W12Nb4Ta10CsS4 (space group P4/mmm, tetragonal) was studied in r2SCAN, where its magnetic moment equals 0.0 Bohr magnetons per atom.
Within r²SCAN+U, Co5Ba8Ge7O28 (space group P1, triclinic) is found to have a relative mass loss Δm/m_0 for the first O2 release step of 0.2 %.
Li5Mo7N12 (space group C2/m) was studied in HSE06, where its calculated band gap E_g equals 0.0 eV.
A (100) slab of SbSeBr (antimony selenobromide) (space group P21/m, monoclinic) was studied in r²SCAN+D4, where its surface energy equals 0.2 J/m^2.
Within HSE06, BeZn3Te4 (space group R3m, rhombohedral) is found to have a calculated min. direct gap of 2.66 eV.
orthorhombic lanthanum gallate (space group Pnma, orthorhombic) was studied in r²SCAN+U, where its shear modulus of elasticity equals 89 GPa and its Young's modulus (Y) equals 229 GPa.
Within r2SCAN, a (010)-oriented CoMnB2 surface (space group P-1, triclinic) is found to have a surface energy of 2.1 J/m^2.
Within r2SCAN, Al17Gd12Si3O45N3 (space group P1, triclinic) (remark: the magnetic order is undecided) is found to have a magnetic moment of 0.0 Bohr magnetons per atom.
AlV2TiB4 (space group P63/mmc, hexagonal) was studied in PBEsol, where its mass density equals 4.67 g cm⁻³, its formation energy with respect to competing phases equals 68 meV per atom and its DOS at the Fermi level equals 0.40 per eV per atom.
When ZnGeP2 (chalcopyrite, I-42d) is measured, the electronic permittivity is 10.07. Within r2SCAN, ZnGeP2 (space group P-4m2) is found to have a r2SCAN-calculated ε_inf of 11.07.
Within r²SCAN+rVV10, the (001) surface of Ga2SbO5 (space group Cmcm) is found to have a surface energy of 0.2 J/m^2.
Within LDA, Zr5Ge4 (space group P63/mcm, hexagonal) is found to have a mass density of 7.61 g cm⁻³, a formation energy with respect to competing phases of 26 meV per atom and a DOS at the Fermi level of 0.43 per eV per atom.